Computed values

CaPbZr2O6 (space group Amm2), at a pressure of 8 GPa
functional: HSE06@PBE
theoretical band gap: 4.2 eV

PtTe2, 2D form
functional: DFT-HSE06
theoretical band gap: 1.2 eV

2H-SnS2, ε_biax = -2.4% in the (0001) plane
functional: HSE06@PBE
theoretical band gap: 2.1 eV
experiment: SnS2 (P-3m1): band gap = 2.2 eV (n-type)

WS3 (space group Pm-3m), +1.2% biaxial strain in the (111) plane
functional: DFT-PBEsol
theoretical band gap: 0.0 eV

layered hexagonal ScN
functional: PBE0
theoretical band gap: 2.2 eV
experiment: ScN (Fm-3m): band gap = 0.9 eV

NaNbS2 (space group P63/mmc)
functional: HSE06@PBE
theoretical band gap: 1.0 eV

zinc-blende ZnSe (space group F-43m), +3.6% biaxial strain in the (001) plane, other dimensions held
functional: GW (G₀W₀@PBEsol)
theoretical band gap: 1.9 eV
experiment: unstrained ZnSe (F-43m): band gap = 2.8 eV (bulk)

WSe2, 2D form
functional: DFT-PBEsol
theoretical band gap: 1.7 eV